PBE+D3(BJ) run on hexagonal MoSeTe (space group P63mc), +1% equibiaxial strain in (0001) finished: ε_zz (z normal to the (0001) plane) = -0.428 %
DFT-PBEsol run on beta-MoSi2 (space group P6222), +1.2% biaxial strain in the (0001) plane finished: ε_zz (z normal to the (0001) plane) = -0.691 %
PBE+D3(BJ) run on trigonal TiMo2ReS8 (space group P3m1), +3% equibiaxial strain in (0001) finished: ε_zz (z normal to the (0001) plane) = -0.855 %
PBE+D3(BJ) run on Ta2SSe3 (space group R3m), +3% biaxial strain in the (0001) plane finished: ε_zz (z normal to the (0001) plane) = -1.439 %
rev-vdW-DF2 run on trigonal HfMoSe3Te (space group P3m1), +1% equibiaxial strain in (0001) finished: ε_zz (z normal to the (0001) plane) = -0.510 %
DFT-PBEsol run on alpha-Si3N4, -0.5% equibiaxial strain in (0001) finished: ε_zz (z normal to the (0001) plane) = 0.294 %
DFT-PBE run on WMoN2 (space group P-6m2), +1% biaxial strain in the (0001) plane finished: ε_zz (z normal to the (0001) plane) = -0.682 %
DFT-PBE run on ferroelectric LiTaO3 (space group R3c), +0.5% equibiaxial strain in (0001) finished: ε_zz (z normal to the (0001) plane) = -0.295 %